Calculated properties

[HSE06 on r²SCAN+rVV10 geometries] vacuum-separated HfO2 (101) slab containing 2 cation planes and constructed from the tetragonal structure (space group P42/nmc), indexed on a 3.6 × 3.6 × 5.2 Å cell, with 4 × (O replaced by 2 F) on each face per 45 Å² cell (remark: not checked against measurements; the film left that phase as it relaxed, and what it became depends on the search; the phase may yet survive in DFT; the k-mesh can miss a band edge): E_vac − E_VBM averaged over both surfaces = 11.12 eV, χ (mean of both faces) = 3.76 eV, computed energy band gap (counting any surface states) = 7.4 eV
[one-shot HSE06 on r²SCAN+rVV10 orbitals and geometries] a free-standing (100) film of 6 cation layers cut from monoclinic (P21/c) Hf0.5Zr0.5O2, Hf and Zr in alternate planes, with 2 × (O added as a peroxide) on each face per 27 Å² cell (remark: this method missed its lab check; the k-mesh can miss a band edge): ionization energy from the bulk VBM averaged over both surfaces = 9.95 eV
[r²SCAN+rVV10] substrate-free ZrO2 film with a thickness of 6 cation layers, cut parallel to the (001) plane of the polar Pca21 crystal, polar axis c, at -1.5% biaxial strain, with 1 × (OH⁻ added on the positive face and H⁺ added on the negative face) per 26 Å² cell (remark: not checked against measurements; sensitive to the arrangement of H; the k-mesh can miss a band edge): ionization energy (IE) of the surface toward which the polarization points = 6.18 eV, ionization energy (IE) at the face with negative polarization charge = 6.64 eV, E_ea (positively polarised face) = 2.85 eV, electron affinity (EA) on the face with negative polarisation charge = 3.32 eV, computed energy band gap (counting any surface states) = 3.3 eV